DFT results

Crystal  System  Functional  Remark  Result
the reaction MoO2Cl2* + SiI3* → MoO2Cl* + SiClI3* on Si-terminated Mo5Si3(110)  -  RPBE//rev-vdW-DF2  this method puts whole depositions too far uphill  reaction energy (each species adsorbed separately) -0.74 eV
reaction of adsorbed Co(tmeda)(C2H5)Cl with adsorbed H to give adsorbed Co(tmeda)Cl and adsorbed C2H6 on Co(0001)  tmeda: tetramethylethylenediamine  RPBE//rev-vdW-DF2  this method puts whole depositions too far uphill; a pose with a barely broken bond is lower  reaction energy (each species adsorbed separately) -1.01 eV
splitting of adsorbed SiF2 into adsorbed SiF and one fluorine adatom on the silicon-terminated (210) face of HfSi (axis lengths b < c < a)  -  RPBE//rev-vdW-DF2  not checked against measurements  reaction energy (each species adsorbed separately) 0.00 eV
Na2Si2O5 in the amorphous state  reaction Na-O + HF → Na-F + H-O of one molecule with one Na-O bond, average of 3 typical bonds  PBE0-D3(BJ) on r2SCAN+rVV10 geometries  the same calculation in r2SCAN+rVV10 missed its lab check on reaction energies; a learned potential made the glass; the search is unsure in glasses with a metal; many such bonds gave no path; at some sites the attacked bond doesn't fully break  reaction energy (from the free gas and the empty glass, negative if favourable) -0.83 eV